Calculated properties

formula; space group; case; functional; remark; result
Sr5Zn6; Cmmm; V_Zn^0 (site 2 of 3), supercell of 33 atoms, under strontium-rich conditions; HSE06 hybrid DFT; doubtful: it includes the strain energy of another functional's geometry; E_f 0.3 eV
(001) NiCu surface; C2/m; d_slab = 7.7 Å; DFT (PBEsol); -; surface energy per unit area 2.4 J m⁻²